First-principles data

formula, space group, case, theory, remark, result
BaRa2Al3Si3H3, R3, -, PET-MAD-S 1.6 (machine-learned potential), -, shear modulus (VRH average) 29.70 GPa; polycrystalline Young's modulus (Hill) 73.33 GPa; maximum phonon frequency at Γ (simulation cell) 1293 cm⁻¹; excess enthalpy over a mechanical mixture of P3m1 RaAlSiH and P3m1 BaAlSiH -4.982 meV/atom; ν_H 0.234; polycrystalline longitudinal elastic wave velocity v_l 4.293 km/s
Hf5TiN5, C2/m, "neutral N vacancy (site 2 of 3), 33-atom cell, from the pure elements", PET-OMat-S (machine-learned potential), -, formation energy E_f 3.25 eV
In7AlAs8, R3m, "neutral As vacancy (site 4 of 8), 48-atom cell", r2SCAN, -, average outward displacement of the defect's nearest neighbors -0.340 Å; largest host-atom relaxation distance 0.440 Å
Sc2PdCu2, P4/mbm, "point defect Nb_Sc, 1 in 12", HSE06, -, substitutional energy 1.53 eV
ZrTaW2C4, P2_1/m, -, r2SCAN+SOC, doubtful: it includes the strain energy of another functional's geometry, enthalpy of formation -0.38 eV atom⁻¹
AuGaS2, R-3m, "point defect Br_S, 12.5% Br", r2SCAN, -, "cell length a 3.637 Å; cell length c 21.56 Å; doped-site bond distance d_avg, averaged over the 4 nearest neighbours 2.738 Å; lattice volume change on a per-atom basis 2.211 %"
K2PdF3Br, Amm2, -, PBEsol, -, "computed direct gap E_g,dir 1.053 eV"
BaMg, -, "(101) film, about 12 Å thick", PBEsol, -, DOS within ~0.2 eV of E_F 1.060 states/eV per atom